{"formula": "gas-phase protolysis Pt(MeCp)(CH3)3 + HCOOH → Pt(HCOO)(MeCp)(CH3)2 + CH4", "xc": "ωB97X-D3(BJ)", "entropy of the singlet transition state for step 1 of 2 relative to the separated reactants at 298 K and 1 bar [J/(mol K)]": -190.9, "ZPE correction to the TS enthalpy relative to the isolated reactants (singlet surface, step 1 of 2) [kJ mol⁻¹]": -5.9}
{"formula": "bimolecular gas-phase exchange RuCl2(CO)3 + BH3 → RuHCl(CO)3 + BH2Cl", "xc": "ωB97X-D3(BJ)", "entropy of the singlet transition state for step 2 of 2 relative to the separated reactants at 298 K and 1 bar [J/(mol K)]": -154.1, "ZPE correction to the TS enthalpy relative to the isolated reactants (singlet surface, step 2 of 2) [kJ mol⁻¹]": 9.7}
{"formula": "gas-phase ligand exchange Rh(C2H4)2(acac) + Al(CH3)3 → Rh(C2H4)2(CH3) + Al(acac)(CH3)2", "case": "acac: acetylacetonate", "xc": "ωB97X-D3(BJ)", "entropy of the singlet transition state for step 2 of 2 relative to the separated reactants at 298 K and 1 bar [J/(mol K)]": -204.4, "ZPE correction to the TS enthalpy relative to the isolated reactants (singlet surface, step 2 of 2) [kJ mol⁻¹]": 8.9}
{"formula": "bimolecular gas-phase exchange WOCl4 + Al(CH3)3 → WO(CH3)Cl3 + Al(CH3)2Cl", "xc": "ωB97X-D3(BJ)", "entropy of the singlet transition state for step 2 of 2 relative to the separated reactants at 298 K and 1 bar [J/(mol K)]": -184.2, "ZPE correction to the TS enthalpy relative to the isolated reactants (singlet surface, step 2 of 2) [kJ mol⁻¹]": 8.4}